Calculated properties

| compound | symmetry | theory | result |
|---|---|---|---|
| Ca2ZnAsN | P21/m | the study of doping limits (r²SCAN, against HSE06's band edges) | upper limit of the Fermi level under n-type doping, measured down from the CBM 0.09 eV; p-type pinning energy relative to the VBM -0.58 eV |
| orthorhombic Hg2CdTe2Se | Cmc2_1 | the study of doping limits (r²SCAN+rVV10, against HSE06's band edges) | upper limit of the Fermi level under n-type doping, measured down from the CBM -0.57 eV; p-type pinning energy relative to the VBM -0.18 eV; doping limit (lesser of n-type and p-type) -0.57 eV |
| tetragonal Zn3BeS4 | I-42m | the study of doping limits (r²SCAN, against HSE06's band edges) | upper limit of the Fermi level under n-type doping, measured down from the CBM 0.71 eV; p-type pinning energy relative to the VBM -0.20 eV; doping limit (lesser of n-type and p-type) -0.20 eV |
| tetragonal Ca2Ti2O5Cl2 | I4/mmm | the study of doping limits (r²SCAN+rVV10, against HSE06's band edges) | upper limit of the Fermi level under n-type doping, measured down from the CBM -0.19 eV; p-type pinning energy relative to the VBM 1.25 eV |
| MgBe2As2 | P-3m1 | the study of doping limits (r²SCAN, against HSE06's band edges) | upper limit of the Fermi level under n-type doping, measured down from the CBM 0.30 eV; p-type pinning energy relative to the VBM -0.75 eV |
| MgHg3Te4 | P-43m | the study of doping limits (r²SCAN+rVV10, against HSE06's band edges) | upper limit of the Fermi level under n-type doping, measured down from the CBM -0.28 eV; p-type pinning energy relative to the VBM -0.04 eV; larger of the n-type and p-type doping limits -0.04 eV |
| monoclinic SrSeO4 | P2_1/c | the study of doping limits (r²SCAN, against HSE06's band edges) | upper limit of the Fermi level under n-type doping, measured down from the CBM 1.01 eV; p-type pinning energy relative to the VBM 1.78 eV |
| monoclinic ErMoO4Cl | C2/m | the study of doping limits (r²SCAN, against HSE06's band edges) | upper limit of the Fermi level under n-type doping, measured down from the CBM 0.00 eV; p-type pinning energy relative to the VBM 0.86 eV |